Computed values

interstitial H near SiO2 on the (0001)/(000-1) faces of 4H-SiC, model 3, a-SiO2 on 4H-SiC(000-1), C face, interface 2, 2.0 Å into the SiO2, neighbours 1 C at q = +1, 1 C at q = -1 by HISS (remark: one site in one model; shallow levels aren't counted; includes a wider rearrangement of the stack; its depth differs with its charge) → lowest-formation-energy charge state with the Fermi level at the valence band edge of 4H-SiC 1 e, stable charge q for a Fermi energy at the 4H-SiC conduction-band edge -1 e